Simulation summary

When orthorhombic Li2CuSiS4 in Pmn2_1 is calculated with HSE, the calculated band gap E_g is 1.22 eV.
We ran r²SCAN on CsLaIr4Ge4 in P4/nmm and found that its calculated band gap E_g is 0.00 eV.
We ran r²SCAN on orthorhombic Th2Ge2SiTe in Amm2 and found that its calculated band gap E_g is 0.00 eV.
When monoclinic Mg4CdZnTe2Se4 in P2_1 is calculated with HSE, the calculated band gap E_g is 2.19 eV.